Task: estimate the PBEsol+D3(BJ) result for C14H14Cl2HgN2O [P-1].
Answer: calculated electronic band gap 2.1 eV

Q: What does HSE06 give for V2PtGe4 [R-3m]?
A: The calculated electronic band gap is 0.0 eV.

Q: What does PBEsol give for ordered MgMnS1.5Te0.5 [R3m]?
A: The calculated electronic band gap is 0.2 eV.

Q: What does LDA (VWN) give for CoRu6Si7 [P4/mmm]?
A: The calculated electronic band gap is 0.0 eV.

Task: estimate the HSE06 result for NiCoVSi3 [R3m].
Answer: calculated electronic band gap 0.3 eV

Task: estimate the DD-RSH-CAM result for Cs2AgBr7 [I4/mmm] (on the lattice of Rb2AgBr7).
Answer: calculated electronic band gap 1.5 eV

Q: What does HSE06 give for HgAsP [C2] (-2.4% uniaxial strain along [010])?
A: The calculated electronic band gap is 0.0 eV.

Task: estimate the evGW0@r²SCAN result for LiN3 [R-3m].
Answer: calculated electronic band gap 7.5 eV

Task: estimate the SCAN result for GaW3C2 [P6_3/mmc].
Answer: calculated electronic band gap 0.0 eV

Q: What does HSE06 give for In2F3 [C2/m] (-0.75% biaxial strain in the (001) plane)?
A: The calculated electronic band gap is 2.0 eV.

Q: What does PBE0-1/3 give for CdCu4Si2S7 [C2]?
A: The calculated electronic band gap is 3.8 eV.

Q: What does HSE06 give for IrCo7 [P4/mmm] (remark: doubtful: the cell isn't fully relaxed)?
A: The calculated electronic band gap is 0.0 eV.

Q: What does HSE06 give for CrN [I4/mmm] (remark: doubtful)?
A: The calculated electronic band gap is 1.1 eV.

Task: estimate the optB88-vdW result for PdCuSc3 [P2/m].
Answer: calculated electronic band gap 0.0 eV

Task: estimate the WC result for Au8WNb [P4/m] (on the lattice of NbWPd8).
Answer: calculated electronic band gap 0.0 eV

Q: What does HSEsol give for ordered MgTiIrIn0.5Al0.5 [P-4m2] (-0.5% biaxial strain in the (001) plane)?
A: The calculated electronic band gap is 1.2 eV.

Task: estimate the HSE06+D3(BJ) result for Mo3TaSe6Te2 [Cm] (+2% uniaxial strain along [100], other dimensions held).
Answer: calculated electronic band gap 0.0 eV

Q: What does LAK give for SrWO4 [I41/amd] (on the lattice of BaWO4)?
A: The calculated electronic band gap is 4.9 eV.

Q: What does HSE06 give for MgHgCdTe3 [I4mm] (at 1 GPa)?
A: The calculated electronic band gap is 0.0 eV.

Q: What does HSE06+D3 give for C10H6Ga2F4N4 [C2/m]?
A: The calculated electronic band gap is 5.0 eV.

Task: estimate the optB88-vdW result for Cs2CuSnTeSe3 [Cm].
Answer: calculated electronic band gap 0.0 eV

Q: What does r²SCAN0 give for Y6ScGaN8 [P2/m]?
A: The calculated electronic band gap is 2.3 eV.

Q: What does optB88-vdW give for BaAsTe2F [C2/m]?
A: The calculated electronic band gap is 0.0 eV.

Task: estimate the HISS result for CdCo2AsP [I4mm].
Answer: calculated electronic band gap 0.0 eV

Task: estimate the SCAN+rVV10 result for MgZn2SSe2 [Imm2].
Answer: calculated electronic band gap 2.2 eV

Q: What does PBEsol+DMFT give for Al4Rh2Fe [I4/mmm]?
A: The calculated electronic band gap is 0.0 eV.

Q: What does PBEsol give for WZnSe4 [P2_12_12]?
A: The calculated electronic band gap is 0.0 eV.

Task: estimate the PBEsol+SOC result for Mg2ZrMnN4 [P2/m].
Answer: calculated electronic band gap 0.0 eV

Q: What does r²SCAN-L give for B2 PtTi [Pm-3m]?
A: The calculated electronic band gap is 0.0 eV.

Q: What does HSE06+D3 give for C3H12GaN [R3m] (at 2 GPa)?
A: The calculated electronic band gap is 6.8 eV.

Q: What does r²SCAN0 give for RbKCu4Cl4I2 [Pm] (+3% biaxial strain in the (100) plane)?
A: The calculated electronic band gap is 4.4 eV.

Task: estimate the HISS result for Sc4Sb2PSe [P4/mmm].
Answer: calculated electronic band gap 0.0 eV